Computed values

Compound & Space group & Case & Method & Remark & Result \\
\hline
FeCoPtNi & Pmmm & -1.5% uniaxial strain along [010] & PBEsol & doubtful & average v$_{F}$ 3.625 10⁵ m/s \\
GeBiInTe$_{4}$ & - & freestanding sheet, in-plane ε$_{xx}$ = ε$_{yy}$ = -1% & LDA & doubtful & ionization potential (IP) 5.10 eV \\
cubic RuO$_{4}$ & - & (111) biaxial strain, ε = +2.4% & PET-MAD-S 1.6+D3(BJ) (machine-learned potential) & - & V/N 15.6 A^3/atom \\
Ti$_{4}$MoCAs$_{4}$ & P3m1 & - & PBEsol & - & D$_{calc}$ 6.664 g cm⁻³; mean nearest-neighbor separation 2.467 Å; lattice parameter a 3.174 Å; unit-cell parameter c 17.11 Å; Ti-site bond distance averaged over the first neighbor shell 2.546 Å \\
BiGe$_{2}$SbS$_{5}$ & - & freestanding sheet & HSEsol & doubtful & conduction band minimum below the vacuum level 4.93 eV \\
AgCuAl$_{4}$ & P4/mmm & - & MACE-MPA-0 (machine-learned potential) & - & Voigt–Reuss–Hill shear modulus 19.66 GPa; E$_{Hill}$ 54.12 GPa; elastic modulus C$_{11}$ 125.8 GPa; elastic modulus C$_{12}$ 33.29 GPa; elastic modulus C$_{13}$ 68.77 GPa; elastic modulus C$_{33}$ 73.72 GPa \\
Hf$_{4}$Nb & P$\bar{3}$m1 & at a pressure of 1 GPa & LDA & - & electronic density of states near the Fermi level (within about 0.2 eV) 0.916 states/eV per atom \\
Ag2CuSn & Pmn21 & -2.4% biaxial strain in the (001) plane & PBE & - & V/N 18.0 A^3/atom \\
SnSi$_{7}$C$_{8}$ & P3m1 & +2.4% (0001) biaxial strain, out-of-plane dimension fixed & GFN1-xTB (tight binding) & - & theoretical band gap 2.19 eV \\
YAlO$_{3}$ & R$\bar{3}$c & ε_[0001] = -2.4%, uniaxial & PET-OMat-S (machine-learned potential) & - & min. optical phonon freq. at Γ (imag. as negative) 74.36 1/cm \\
MnFeCo$_{2}$ & P4mm & ε_[100] = -0.5%, uniaxial & WC & doubtful & electronic density of states near the Fermi level (within about 0.2 eV) 1.375 states/eV per atom; average v$_{F}$ 2.652 10⁵ m/s; spin polarisation near the Fermi level -18.26 %; maximum local spin moment 1.843 μB; strain energy E$_{s}$ 0.376 meV per atom; uniaxial stress (tension positive) -1.811 GPa \\
Mn$_{3}$Fe$_{4}$Co & C2/m & ε_[100] = +2%, uniaxial & PBE & - & magnetic moment 1.69 Bohr magnetons per atom \\
1T-HfSe$_{2}$ & - & - & PBE+D3(BJ) & - & min. optical phonon freq. at Γ (imag. as negative) 97.28 1/cm \\
Ti3Se4 & C2/m & - & r2SCAN & - & formation enthalpy -1.36 eV atom⁻¹ \\
SnGeSe2 & R-3m & +3.6% shear strain between [11-20] and [1-100] & PET-OMat-S (machine-learned potential) & - & strain energy E$_{s}$ 3.010 meV per atom; shearing stress 1.067 GPa \\
BaSrF$_{2}$Cl$_{2}$ & Imma & ε_[010] = -0.5%, uniaxial & r²SCAN+D4 & - & electron effective mass m* 0.57 m₀ \\
Hf$_{2}$ZrTiO$_{8}$ & C222 & (001) biaxial strain, ε = +4.5% & PBEsol & doubtful & directionally averaged hole effective mass (harmonic mean) 1.826 m₀; strain energy E$_{s}$ 29.82 meV per atom \\
Na$_{4}$AgCl$_{5}$ & Immm & - & PBE & - & electron effective mass m* 0.45 m₀ \\
Ge$_{2}$Si & C2/m & at a pressure of 2 GPa & GW (G₀W₀@PBEsol) & - & theoretical band gap 0.94 eV \\
CaI2 & Pnnm & - & PET-OMAD-S (machine-learned potential) & - & Voigt–Reuss–Hill shear modulus 7.19 GPa; E$_{Hill}$ 18.98 GPa; VRH Poisson's ratio 0.320; isotropic aggregate V$_{P}$ 2.573 km/s; transverse sound velocity v$_{t}$ of the polycrystalline aggregate 1.324 km/s; Debye temperature from elastic constants 129.4 K \\
Hf4SnO10 & C2/m & - & MACE-MPA-0 (machine-learned potential) & - & compression modulus 247 GPa \\
L12 Ni$_{3}$Ge & - & in the Ni$_{3}$Mn lattice & PBEsol & without LO-TO splitting & ω$_{max}$(Γ) 310 1/cm \\
Pt$_{2}$Al$_{3}$ & P$\bar{3}$m1 & at a pressure of 4 GPa & revTPSS & - & electronic density of states near the Fermi level (within about 0.2 eV) 0.173 states/eV per atom \\
Sn$_{2}$SiGeO$_{8}$ & P1 & (010) biaxial strain, ε = -1.6% & PBEsol & - & V/N 17.8 A^3/atom \\